At the HSE level, monoclinic Sn₂SiSe₃S (Cm, monoclinic) (remark: doubtful: the cell and its end members may not have kept one structure) shows a mixing energy relative to Sn₂SiSe₄ and Sn₂SiS₄ in the Cm structure of 1.575 meV per atom.